Crystal	Symmetry	Case	Functional	Remark	Principal ¹⁷⁷Hf hyperfine value (smallest in size) [MHz]	Principal ¹⁷⁷Hf hyperfine value (middle in size) [MHz]	Principal ¹⁷⁷Hf hyperfine value (largest in size) [MHz]
monoclinic HfO2	P21/c	vacancy of O, charge -1, spin 1/2, on the O site with 4 Hf at a mean 2.20 Å, about C1 symmetry, nucleus: Hf with 6 O at 2.08 to 2.26 Å, with the most spin	DFT-HSE06	hardly checked against measurements for such a metal; the orbital term is left out, and may be large; the isotropic part lacks core polarization	1.63	-14.4	-22.1